Simulation summary

tantalum monoboride (010)/ZrGeTe₄(010) stack
functional: r²SCAN+rVV10 with HSE06 band edges
remark: this method failed a lab check: a barrier's change between two metals on one substrate
n-SBH: 0.243 eV
p-SBH: 0.396 eV

molybdenum(110)–rutile-type titanium dioxide (101) interface
functional: r²SCAN+rVV10
remark: this method failed a lab check: a work of adhesion's change between two substrates
work of separation: 2.50 J m⁻²
work of adhesion W_ad (at most 2γ_metal): 2.50 J m⁻²
wetting angle θ: 105 °

junction between Si₁₋ₓGeₓ (x = 0.15625) and Si₁₋ₓSnₓ (x = 0.09375) on Ge(001)
functional: HSE06 + SOC
conduction band discontinuity ΔE_c (positive if higher in the second layer): 0.0728 eV
valence band discontinuity ΔE_v (positive if higher in the first layer): -0.0220 eV
theoretical band gap of the first layer: 0.510 eV

junction between LaₓY₁₋ₓScO₃ (x = 0.5) and KₓAg₁₋ₓNbO₃ (x = 0.5) on SrTiO₃(001)
functional: a dielectric-dependent hybrid + SOC
valence band discontinuity ΔE_v (positive if higher in the first layer): -0.567 eV
theoretical band gap of the first layer: 6.37 eV
theoretical band gap of the second layer: 2.59 eV

Ba₃Zr₂O₇ (I4/mmm, No. 139)
functional: r2SCAN meta-GGA
volume per atom: 16.1 A^3/atom

film of strontium titanate (100) on Hg₂GeSe₄(001)
functional: r²SCAN+rVV10
work of separation: 0.632 J m⁻²
minimum distance across the interface d_min: 2.24 angstrom
interfacial dipole: 0.248 eV

sodium lutetium sulfide (0001)/calcium sulfide (100) junction, fit 2
functional: r²SCAN+rVV10 with HSE06 band edges
valence band discontinuity ΔE_v (positive if higher in the film): 0.846 eV
conduction band discontinuity ΔE_c (positive if higher in the film): 0.698 eV

Pt(111) on ZrO2(001) (tetragonal zirconia structure)
functional: r²SCAN+rVV10
remark: this method failed a lab check: a work of adhesion's change between two substrates
work of separation: 1.11 J m⁻²
work of adhesion W_ad (at most 2γ_metal): 1.11 J m⁻²
wetting angle θ: 118 °